Computed values

PtCu4Al2 (space group R3m), -0.8% uniaxial strain along [0001] by GGA-PBEsol → average transverse strain 0.239 %